Relaxed structures from a DFT study of an ordered monolayer of the thiol C12H23F3S (R-SH → RS* + ½ H2, R = 12,12,12-trifluorododecyl) on bare NiAl(110)

They can include metastable forms, forms that only their symmetry keeps from distorting, and reference structures, such as a clean host or a free molecule. Many lattices were held, and may come from another functional. Learned potentials proposed many of the starting structures, and made any amorphous part.

A slab (8 Al, 12 C, 3 F, 22 H, 8 Ni and 1 S atoms), relaxed in rev-vdW-DF2 with the first 8 atoms held:
54
Lattice="-2.8575 4.0411 0 -2.8575 -4.0411 0 0 0 42" pbc="T T F"
Ni -2.857 -2.02 1
Al -4.286 0 1
Al -1.429 0 1
Ni -2.857 2.021 1
Al -1.429 -2.021 3.021
Ni -2.857 0 3.021
Ni 0 0 3.021
Al -1.429 2.021 3.021
Ni -2.85 -1.987 5.049
Al -4.284 0.027 5.057
Al -1.43 0.036 5.07
Ni -2.868 2.058 5.059
Al -1.431 -1.928 7.083
Ni -5.687 0.037 7.121
Ni -2.88 0.042 7.125
Al -1.425 1.983 7.054
S -4.289 0.076 8.897
H -1.328 -1.611 9.702
H -3.648 -2.348 10.195
C -4.367 1.445 10.171
H -3.523 1.229 10.849
C -2.843 -2.631 10.899
H -3.064 -3.664 11.23
H -2.56 -0.675 11.788
C -2.852 -1.695 12.11
H -2.104 2.81 12.099
H -2.082 -2.022 12.835
C -4.213 -1.637 12.805
H -1.688 1.375 13.046
H -3.814 0.214 13.857
H -0.565 -0.195 14.048
C -4.201 -0.8 14.084
C -2.716 3.36 14.747
H -3.483 -1.244 14.801
H -3.124 2.345 14.926
H -2.264 -2.943 15.892
C -5.543 0.088 16.067
H -1.898 0.736 16.054
C -1.196 0.219 16.738
H -4.839 -0.411 16.764
H -1.622 -0.791 16.902
H -3.546 -2.077 17.909
C -1.128 0.96 18.071
H -3.172 1.693 18.132
H -0.428 0.433 18.745
C -2.483 1.105 18.767
H -2.938 0.108 18.892
H -4.804 -1.236 20.022
C -2.329 1.779 20.132
F -1.757 -1.548 20.192
H -1.61 1.231 20.764
C -3.611 1.872 20.913
F -4.111 0.642 21.258
F -3.468 2.581 22.065

A slab (8 Al, 12 C, 3 F, 22 H, 8 Ni and 1 S atoms), relaxed in rev-vdW-DF2 with the first 8 atoms held:
54
Lattice="-2.8575 4.0411 0 -2.8575 -4.0411 0 0 0 42" pbc="T T F"
Ni -2.857 -2.02 1
Al -4.286 0 1
Al -1.429 0 1
Ni -2.857 2.021 1
Al -1.429 -2.021 3.021
Ni -2.857 0 3.021
Ni 0 0 3.021
Al -1.429 2.021 3.021
Al -1.455 0.05 5.037
Ni -2.885 2.062 5.049
Ni -2.815 -1.986 5.09
Al -4.263 0.029 5.054
Ni -0.037 0.027 6.915
Al -4.288 -2.002 7.058
Ni -2.861 0.015 7.114
Al -1.433 -1.929 7.25
S -3.79 0.699 9.068
H -2.157 2.41 9.721
H -0.873 0.284 9.945
C -2.608 1.535 10.223
C -1.546 0.594 10.765
H -3.248 1.915 11.038
H -2.026 -0.325 11.147
H -3.136 -1.861 11.492
H -4.658 0.08 11.741
C -3.607 -2.779 11.889
C -5.393 0.372 12.513
H -1.447 1.597 12.679
H -2.999 3.47 12.861
H -4.251 2 13.367
H -2.811 -0.047 13.541
C -4.681 1.033 13.692
C -3.58 0.172 14.306
H -2.566 -2.752 14.471
H -4.002 -0.81 14.593
H -2.503 1.795 15.25
H -1.042 -0.261 15.414
C -2.924 0.809 15.528
C -1.832 -0.051 16.16
H -3.701 1.022 16.288
H -2.259 -1.036 16.429
H -3.595 -2.5 17.142
C -1.223 0.583 17.408
H -5.057 -0.503 17.468
H -2.032 0.838 18.113
C -3.073 3.722 18.12
H -3.536 2.737 18.305
H -2.151 -2.773 19.301
F -3.328 -0.746 19.477
C -5.48 0.285 19.45
H -0.626 0.438 20.118
C -4.493 -0.556 20.2
F -2.124 2.234 20.484
F -4.122 0.002 21.383

A slab (8 Al, 12 C, 3 F, 22 H, 8 Ni and 1 S atoms), relaxed in rev-vdW-DF2 with the first 8 atoms held:
54
Lattice="-2.8575 4.0411 0 -2.8575 -4.0411 0 0 0 42" pbc="T T F"
Ni -2.857 -2.02 1
Al -4.286 0 1
Al -1.429 0 1
Ni -2.857 2.021 1
Al -1.429 -2.021 3.021
Ni -2.857 0 3.021
Ni 0 0 3.021
Al -1.429 2.021 3.021
Ni -2.843 -1.968 5.05
Al -4.285 0.046 5.054
Al -1.43 0.058 5.073
Ni -2.871 2.077 5.062
Al -4.28 -2.028 7.05
Ni -2.821 -3.988 7.111
Al -1.434 -1.89 7.092
Ni -2.89 0.076 7.113
S -4.306 0.242 8.913
H -2.653 -1.945 9.938
H -3.76 2.476 9.852
C -4.499 1.694 10.105
H -2.39 0.241 11.231
C -4.322 1.188 11.528
H -4.916 0.263 11.658
C -2.873 0.934 11.947
H -2.302 1.883 11.885
H -1.912 -2.109 12.215
H -0.783 -0.427 13.211
H -3.319 -0.611 13.387
C -2.796 0.366 13.365
C -1.38 0.19 13.91
H -0.872 1.174 13.947
H -3.369 1.021 14.051
H -1.86 -1.436 15.25
H -2.197 2.81 15.164
C -1.355 -0.45 15.297
H -5.162 0.354 15.932
C -2.807 3.409 15.868
H -1.961 0.16 15.996
H -3.631 -2.054 17.111
H -3.289 1.752 17.168
C -2.797 2.743 17.243
C -4.252 -1.476 17.824
H -0.56 -0.709 17.944
H -3.761 -0.486 17.909
H -2.211 -2.936 19.048
H -1.87 0.884 19.099
C -1.39 1.876 19.188
C -2.827 -2.327 19.731
H -2.333 -1.348 19.838
H -1.997 2.447 19.908
C -2.768 -2.984 21.087
F -0.569 -0.158 21.095
F -4.334 0.799 21.457
F -3.334 -2.228 22.061

A slab (20 Al, 24 C, 6 F, 44 H, 20 Ni and 2 S atoms), relaxed in rev-vdW-DF2 with the first 20 atoms held:
116
Lattice="-8.5724 8.0821 0 -2.8575 -4.0411 0 0 0 42" pbc="T T F"
Ni -2.857 -2.02 1
Al -4.286 0 1
Al -1.429 0 1
Ni -8.572 2.021 1
Ni -5.715 2.021 1
Ni -2.858 2.021 1
Al -10.001 4.041 1
Al -7.144 4.041 1
Al -4.286 4.041 1
Ni -8.572 6.062 1
Al -4.286 -2.021 3.021
Al -1.429 -2.021 3.021
Ni -5.715 0 3.021
Ni -2.857 0 3.021
Ni 0 0 3.021
Al -7.144 2.021 3.021
Al -4.286 2.021 3.021
Ni -8.572 4.041 3.021
Ni -5.715 4.041 3.021
Al -7.144 6.062 3.021
Ni -5.73 2.004 5.03
Al -4.27 3.999 5
Ni -8.574 6.029 5.024
Ni -2.892 -2.07 5.077
Al -1.459 -0.052 5.076
Al -4.273 -0.034 5.081
Ni -8.534 1.986 5.091
Ni -2.838 1.969 5.126
Al -9.977 4.011 5.073
Al -7.167 4.018 5.066
Ni -5.78 -0.037 6.944
Ni -5.662 4.049 6.906
Ni -8.577 8.044 6.966
Ni -2.878 -0.037 7.144
Al -9.985 6.019 7.102
Al -7.162 6.07 7.081
Al -4.326 2.001 7.152
Ni -8.526 4.048 7.168
Al -4.314 -2.123 7.279
Al -7.093 1.959 7.278
S -3.773 -0.751 9.122
H -5.825 4.301 9.124
S -7.94 3.113 9.168
H -2.298 -2.637 9.622
H -0.802 -0.631 9.84
C -6.458 3.904 9.942
C -2.621 -1.741 10.187
H -5.359 2.062 10.199
H -6.628 -0.07 10.45
H -6.823 4.771 10.517
C -1.422 -0.959 10.698
C -5.644 2.949 10.798
H -3.25 -2.089 11.025
H -8.884 5.323 11.13
H -1.764 -0.039 11.211
H -10.105 3.177 11.334
C -4.383 3.648 11.315
H -6.251 2.572 11.643
H -3.213 1.868 11.678
C -9.165 6.259 11.651
H -7.529 0.532 11.851
H -4.537 -0.204 11.958
C -3.538 2.769 12.235
C -7.908 6.947 12.181
H -9.796 5.948 12.505
H -11.046 3.861 12.67
H -6.862 5.121 12.684
C -5.174 -0.546 12.796
H -8.077 2.991 12.911
H -4.164 2.4 13.072
C -7.141 6.074 13.173
H -4.04 -2.336 13.252
H -5.503 0.374 13.318
H -2.483 -0.351 13.466
C -8.743 2.688 13.742
C -4.353 -1.401 13.76
H -7.813 5.789 14.006
H -7.697 0.847 14.171
C -3.118 -0.688 14.308
H -9.019 3.629 14.26
H -6.039 2.704 14.534
H -4.993 -1.722 14.605
H -1.979 -2.48 14.731
C -7.989 1.773 14.706
H -3.432 0.235 14.832
H -8.955 7.508 14.989
C -2.293 -1.555 15.257
C -6.747 2.404 15.333
H -8.674 1.444 15.509
C -1.063 -0.845 15.817
H -5.776 0.526 15.79
H -7.027 3.337 15.858
H -2.933 -1.89 16.094
H -4.083 2.373 16.171
H -1.37 0.108 16.281
C -6.048 1.464 16.314
H -8.578 5.434 16.393
H -9.802 3.308 16.584
C -8.887 6.393 16.848
C -4.798 2.066 16.957
H -6.76 1.175 17.108
H -3.839 0.148 17.35
C -7.655 7.113 17.394
H -5.07 2.977 17.516
F -4.794 -2.063 17.672
H -9.563 6.146 17.685
C -4.134 1.058 17.896
H -10.797 4.023 17.875
F -6.518 5.078 17.94
C -6.903 6.311 18.425
C -2.9 1.569 18.58
H -4.831 0.743 18.69
F -8.613 2.902 18.821
F -2.304 0.613 19.351
F -3.142 2.645 19.387
F -7.642 6.074 19.544

A slab (20 Al, 24 C, 6 F, 44 H, 20 Ni and 2 S atoms), relaxed in rev-vdW-DF2 with the first 20 atoms held:
116
Lattice="2.8575 8.0821 0 -5.7149 4.0411 0 0 0 42" pbc="T T F"
Ni -2.857 2.021 1
Ni 0 2.021 1
Al -4.286 4.041 1
Al -1.429 4.041 1
Al 1.429 4.041 1
Ni -2.857 6.062 1
Ni 0 6.062 1
Al -1.429 8.082 1
Al 1.429 8.082 1
Ni -2.858 10.103 1
Ni 0 0 3.021
Al -1.429 2.021 3.021
Ni -2.857 4.041 3.021
Ni 0 4.041 3.021
Al -4.286 6.062 3.021
Al -1.429 6.062 3.021
Al 1.429 6.062 3.021
Ni -2.857 8.082 3.021
Ni 0 8.082 3.021
Al -1.429 10.103 3.021
Al -1.43 4.03 5.003
Al 1.427 4.053 5.003
Ni -2.852 10.125 5.039
Ni -0.007 10.074 5.028
Ni 0.027 2.017 5.069
Al -4.303 4.048 5.069
Ni -2.859 6.062 5.1
Ni -0.029 6.06 5.095
Al -1.414 8.072 5.064
Al 1.425 8.077 5.114
Ni -2.799 4.021 6.926
Ni 0.004 4.035 6.923
Ni -2.914 8.091 6.923
Al -1.445 2.038 7.089
Al 1.451 6.034 7.122
Ni -0.044 8.109 7.135
Al -1.422 10.105 7.118
Ni -2.843 12.083 7.125
Al -1.445 5.992 7.291
Al -4.282 6.111 7.279
S -4.941 4.788 9.133
S -0.521 7.136 9.15
H -2.767 8.051 9.346
H -1.467 1.704 9.443
H 0.184 3.589 9.944
C -0.58 1.572 10.094
C -1.948 7.879 10.07
H -1.211 9.917 10.096
C -0.184 2.896 10.727
H -2.158 3.774 10.69
H -2.276 7.093 10.771
C -1.598 9.159 10.808
H -3.587 10.015 10.775
H -0.88 0.834 10.856
H 0.653 2.739 11.436
C -1.388 3.515 11.444
H -0.784 8.968 11.533
C -2.83 9.718 11.529
H -0.595 5.525 11.616
H -4.899 3.626 11.834
H -1.851 2.758 12.107
H -3.3 8.915 12.131
H -3.052 5.578 12.221
C -1.052 4.756 12.27
H 1.178 7.645 12.391
C -2.517 10.908 12.433
H -0.28 4.501 13.025
C -2.281 5.328 12.978
C 1.959 7.412 13.143
H -1.542 7.354 13.211
H -1.762 10.611 13.189
H -0.166 1.357 13.353
H -2.736 4.541 13.611
C -1.991 6.558 13.836
H 1.521 6.62 13.782
H -4.005 7.35 13.793
H 0.225 9.442 13.916
C -0.619 0.571 13.989
C -3.231 7.1 14.546
H -1.22 6.304 14.592
C 0.994 9.21 14.68
H -5.569 4.37 14.754
H -2.535 9.136 14.793
H -1.162 3.168 14.874
H -3.672 6.298 15.171
H 0.55 8.427 15.325
H 0.757 5.103 15.434
C -2.952 8.323 15.417
C -1.585 2.374 15.519
H -3.577 3.223 15.489
C -2.826 2.903 16.238
C 1.529 4.787 16.164
H -2.166 8.071 16.154
H -0.807 2.141 16.269
H 2.265 6.791 16.533
H -2.022 4.879 16.616
H 1.084 3.957 16.742
H -0.436 10.165 16.814
H -4.491 4.987 17.113
C 1.849 5.945 17.11
C -2.513 4.066 17.18
H -0.189 6.733 17.208
H -3.085 9.666 17.821
H -1.795 3.728 17.948
C -3.774 4.604 17.859
C 0.617 6.41 17.889
F 1.377 8.666 18.114
F -2.813 6.768 18.228
H -4.287 3.814 18.431
H 0.214 5.596 18.514
C -3.499 5.73 18.824
C 0.906 7.569 18.808
F -4.653 6.271 19.32
F -0.203 7.989 19.48
F 1.858 7.271 19.742
F -2.744 5.334 19.889

A slab (20 Al, 24 C, 6 F, 44 H, 20 Ni and 2 S atoms), relaxed in rev-vdW-DF2 with the first 20 atoms held:
116
Lattice="-8.5724 8.0821 0 -2.8575 -4.0411 0 0 0 42" pbc="T T F"
Ni -2.857 -2.02 1
Al -4.286 0 1
Al -1.429 0 1
Ni -8.572 2.021 1
Ni -5.715 2.021 1
Ni -2.858 2.021 1
Al -10.001 4.041 1
Al -7.144 4.041 1
Al -4.286 4.041 1
Ni -8.572 6.062 1
Al -4.286 -2.021 3.021
Al -1.429 -2.021 3.021
Ni -5.715 0 3.021
Ni -2.857 0 3.021
Ni 0 0 3.021
Al -7.144 2.021 3.021
Al -4.286 2.021 3.021
Ni -8.572 4.041 3.021
Ni -5.715 4.041 3.021
Al -7.144 6.062 3.021
Al -4.31 -0.043 5.038
Ni -2.874 1.954 5.038
Al -9.981 4.023 5.016
Ni -8.557 6.071 5.03
Ni -2.855 -2.058 5.121
Al -1.432 -0.027 5.104
Ni -8.524 1.994 5.095
Ni -5.757 1.964 5.072
Al -7.112 4.024 5.051
Al -4.318 3.98 5.074
Ni -8.556 4.046 6.936
Ni -5.754 -0.068 6.994
Al -4.372 -2.071 7.137
Ni -3.061 -0.087 7.084
Al -4.318 1.97 7.105
Ni -5.745 4.019 7.124
Ni -11.222 4.067 7.075
Al -9.922 6.053 7.115
Al -7.103 6.06 7.11
Al -7.149 1.91 7.273
S -1.399 -0.116 8.627
S -6.661 3.33 9.1
H -5.737 0.464 9.82
H -4.435 2.572 9.776
H -9.849 5.285 9.856
H -8.25 5.969 10.156
C -5.432 2.55 10.254
C -1.307 -0.711 10.405
C -9.295 5.975 10.522
C -5.813 1.145 10.691
H -2.349 -0.665 10.762
H -0.708 0.045 10.942
H -6.872 1.13 11.011
H -5.396 3.237 11.12
H -9.378 3.358 11.331
H -4.969 -1.462 11.392
H -3.852 0.77 11.522
H -7.772 3.972 11.704
C -4.91 0.658 11.827
C -8.824 3.998 12.047
C -9.349 5.432 11.954
C -5.167 -0.787 12.25
H -10.394 5.464 12.321
H -3.381 3.128 12.493
H -8.766 6.088 12.631
H -5.037 1.321 12.707
H -6.087 5.371 12.817
H -1.523 0.7 13.061
H -3.251 -1.078 13.216
H -7.335 1.951 13.212
C -8.924 3.401 13.449
C -4.323 -1.212 13.452
C -8.394 1.97 13.536
H -9.98 3.42 13.786
C -1.71 1.392 13.906
H -2.779 1.266 14.165
H -8.368 4.041 14.165
H -4.525 -0.526 14.3
H -5.659 3.327 14.369
H -0.911 -1.157 14.747
H -2.635 -2.94 14.831
H -6.908 -0.079 14.753
C -8.505 1.378 14.94
C -3.702 -3.059 15.098
C -5.112 3.992 15.067
H -6.709 5.437 15.259
C -1.094 -0.447 15.578
H -7.966 2.033 15.654
H -2.159 -0.562 15.85
H -3.883 -2.361 15.937
H -5.309 1.343 16.037
H -3.681 1.963 16.379
H -10.584 3.288 16.484
C -5.244 3.461 16.494
H -8.954 5.109 16.518
C -4.739 2.032 16.687
H -6.304 3.513 16.8
C -8.793 7.258 16.773
H -4.694 4.134 17.181
C -9.075 5.859 17.322
F -4.83 -0.732 17.593
H -0.37 -0.084 17.581
H -10.124 5.798 17.659
C -4.88 1.596 18.149
H -7.085 5.546 18.149
F -8.273 3.155 18.201
F -2.951 0.187 18.262
C -4.31 0.234 18.43
H -5.94 1.579 18.454
C -8.134 5.529 18.482
H -4.359 2.3 18.819
C -8.364 4.192 19.116
H -8.228 6.276 19.285
F -4.566 -0.183 19.704
F -9.599 4.086 19.695
F -7.447 3.913 20.089

A slab (12 Al, 12 C, 3 F, 22 H, 12 Ni and 1 S atoms), relaxed in rev-vdW-DF2 with the first 12 atoms held:
62
Lattice="-5.7149 4.0411 0 -2.8575 -4.0411 0 0 0 42" pbc="T T F"
Ni -2.857 -2.02 1
Al -7.144 0 1
Al -4.286 0 1
Al -1.429 0 1
Ni -5.715 2.021 1
Ni -2.857 2.021 1
Al -4.286 -2.021 3.021
Al -1.429 -2.021 3.021
Ni -5.715 0 3.021
Ni -2.857 0 3.021
Ni 0 0 3.021
Al -4.286 2.021 3.021
Al -7.143 -0.013 5.006
Ni -5.7 2.012 4.991
Ni -2.885 -2.04 5.082
Al -4.274 -0.019 5.077
Al -1.451 -0.024 5.071
Ni -2.841 1.99 5.127
Ni -5.782 -0.014 6.937
Ni -8.541 -0.004 6.951
Ni -2.863 0.004 7.119
Al -7.1 2.01 7.078
Al -4.325 2.019 7.163
Al -4.292 -2.083 7.274
S -3.666 -0.732 9.122
H -2.096 -2.55 9.549
H -0.722 -0.394 9.531
C -2.385 -1.641 10.111
C -1.159 -0.814 10.461
H -5.568 1.506 10.528
H -6.933 -0.526 10.609
H -2.914 -1.974 11.018
H -1.453 0.05 11.085
C -5.825 2.369 11.174
C -4.544 3.121 11.532
H -3.244 1.403 11.614
H -4.639 -0.603 11.889
H -6.264 1.939 12.095
H -7.652 -0.039 12.155
C -3.542 2.24 12.277
C -5.153 -1.059 12.756
H -3.863 -2.796 12.887
H -4.041 1.776 13.149
H -2.372 -0.806 13.23
H -5.461 -0.214 13.402
C -4.189 -1.955 13.532
C -2.955 -1.233 14.069
H -7.502 1.001 14.299
H -4.727 -2.421 14.376
H -5.911 2.933 14.579
H -3.27 -0.371 14.689
C -2.066 -2.154 14.903
C -6.51 2.555 15.426
H -5.408 0.689 15.643
H -2.651 -2.541 15.758
F -6.44 -1.444 15.777
H -1.062 -0.612 16.046
C -5.681 1.567 16.249
C -4.401 2.131 16.784
H -6.253 1.195 17.113
F -3.668 1.199 17.467
F -4.601 3.183 17.64

A slab (12 Al, 12 C, 3 F, 22 H, 12 Ni and 1 S atoms), relaxed in rev-vdW-DF2 with the first 12 atoms held:
62
Lattice="-5.7149 4.0411 0 -2.8575 -4.0411 0 0 0 42" pbc="T T F"
Ni -2.857 -2.02 1
Al -7.144 0 1
Al -4.286 0 1
Al -1.429 0 1
Ni -5.715 2.021 1
Ni -2.857 2.021 1
Al -4.286 -2.021 3.021
Al -1.429 -2.021 3.021
Ni -5.715 0 3.021
Ni -2.857 0 3.021
Ni 0 0 3.021
Al -4.286 2.021 3.021
Al -7.142 -0.031 5.046
Al -1.422 -0.036 5.048
Ni -5.724 1.978 5.03
Ni -2.852 -2.039 5.052
Al -4.294 -0.038 5.08
Ni -2.85 1.971 5.091
Ni -5.714 4.005 7
Al -4.248 -2.084 7.124
Ni -5.832 -0.063 7.073
Ni -2.76 -0.001 7.06
Al -4.342 1.997 7.085
Al -7.132 1.982 7.168
S -4.228 -0.282 8.745
H -3.112 -2.058 9.975
H -2.719 1.434 9.96
C -3.885 -1.328 10.27
H -6.475 -0.297 10.569
C -5.147 -1.998 10.775
H -5.078 1.766 10.895
H -3.459 -0.623 11.003
C -6.207 -1.051 11.334
H -1.987 1.328 11.565
H -0.228 -0.094 11.779
C -4.611 2.247 11.776
H -1.674 -2.116 12.128
H -5.784 -0.493 12.192
H -4.327 1.424 12.463
C -5.631 3.144 12.476
C -6.864 2.396 12.981
H -2.461 0.072 13.11
H -8.002 -0.389 13.33
H -3.928 -1.911 13.504
H -6.537 1.561 13.632
C -2.113 -0.752 13.762
C -3.335 -1.473 14.328
H -4.492 0.341 14.545
H -1.566 -0.269 14.589
H -6.092 -1.575 14.848
H -3.009 -2.324 14.957
C -4.214 -0.54 15.158
C -5.488 -1.193 15.692
H -6.567 0.688 15.89
H -3.624 -0.145 16.006
F -5.561 2.843 16.025
H -5.227 -2.063 16.32
C -6.309 -0.19 16.504
C -4.743 3.309 17.035
H -5.736 0.181 17.368
F -8.326 0.215 17.702
F -4.566 2.262 17.901

A slab (12 Al, 12 C, 3 F, 22 H, 12 Ni and 1 S atoms), relaxed in rev-vdW-DF2 with the first 12 atoms held:
62
Lattice="-5.7149 4.0411 0 -2.8575 -4.0411 0 0 0 42" pbc="T T F"
Ni -2.857 -2.02 1
Al -7.144 0 1
Al -4.286 0 1
Al -1.429 0 1
Ni -5.715 2.021 1
Ni -2.857 2.021 1
Al -4.286 -2.021 3.021
Al -1.429 -2.021 3.021
Ni -5.715 0 3.021
Ni -2.857 0 3.021
Ni 0 0 3.021
Al -4.286 2.021 3.021
Ni -5.723 -1.986 5.048
Ni -2.849 -1.997 5.046
Al -7.139 0.029 5.066
Al -4.305 0.015 5.07
Al -1.415 0.044 5.064
Ni -5.716 2.059 5.066
Ni -2.847 0.027 6.989
Ni -2.831 -3.988 7.111
Al -1.435 -1.926 7.088
Ni -5.758 0.023 7.134
Al -4.271 1.964 7.091
Al -4.296 -1.982 7.158
S -7.157 0.171 8.928
H -6.532 2.52 9.426
H -3.415 -1.862 9.805
C -7.024 1.71 9.996
H -2.21 0.233 10.216
C -2.624 -1.845 10.581
H -6.311 1.407 10.781
C -2.457 -0.409 11.085
H -4.561 0.076 11.126
H -3.355 2.236 11.309
H -2.963 -2.518 11.389
H -1.584 -0.357 11.766
C -3.684 0.156 11.796
C -3.475 1.611 12.217
H -7.138 0.21 12.539
H -5.559 2.103 12.565
H -3.921 -0.462 12.684
H -2.515 1.691 12.767
C -4.589 2.189 13.089
C -7.209 -0.392 13.465
H -2.308 -1.791 13.765
H -0.709 0.07 13.885
H -6.23 -0.297 13.967
H -4.697 1.586 14.01
C -8.294 0.192 14.371
C -2.357 -2.376 14.704
H -3.122 0.282 15.027
H -4.429 -1.872 15.12
H -7.089 1.782 15.192
H -5.476 3.648 15.309
C -3.442 -1.792 15.61
C -3.163 -0.328 15.945
F -5.462 0.226 16.327
H -3.501 -2.375 16.545
H -2.19 -0.224 16.452
C -4.191 0.3 16.849
F -3.937 1.633 17.048
F -4.239 -0.288 18.078
